Computed values

compound; symmetry; system; functional; remark; E_form [eV per atom]; measured
beta-GaS; P63/mmc; -; PET-OMat-S (machine-learned potential); doubtful: it includes the strain energy of another functional's geometry; -0.64; formation enthalpy -209.3 kJ/mol (298 K)
Cd3SeTe2; I-4m2; -; GGA-PBEsol; -; -0.43; -
1T-Nb2CS2; -; atomically thin sheet, 1-layer slab; MACE-MPA-0 (machine-learned potential); doubtful: it includes the strain energy of another functional's geometry; -0.89; -
Hg3Se2Te; Imm2; -; SevenNet-l3i5 (machine-learned potential); -; -0.19; -
Hf4C3N; R-3m; -; SevenNet-l3i5 (machine-learned potential); -; -1.25; -
TiCrCl6; -; atomically thin sheet; GGA-PBEsol; -; -1.44; -
Co9Pd5; P3m1; -; DFT-LDA; doubtful: it includes the strain energy of another functional's geometry; 0.12; -
BaCaZnN2; Cmcm; -; r²SCAN; -; -0.65; -
Ni2Ag3; C2/m; -; GGA-PBEsol; -; 0.19; -
Cr3Si-type Nb3Sb; -; -; r²SCAN; -; -0.37; -
Ge5SiN8; I-4; -; MS2; doubtful: it includes the strain energy of another functional's geometry; -0.18; -
NiSnBr6; R3; -; GGA-PBEsol; doubtful: it includes the strain energy of another functional's geometry; -0.74; -
Mn2GaSi; Pmn21; -; GGA-PBE; -; -0.05; -
Ni3PtGeSi3; Pm; -; RPBE; doubtful: it includes the strain energy of another functional's geometry; -0.45; -
Y3TlZnAs2P2; Cmm2; -; PET-OMat-S (machine-learned potential); -; -0.79; -
HfZrO4 (hafnium zirconate); P21/c; -; r²SCAN; doubtful: it includes the strain energy of another functional's geometry; -3.81; -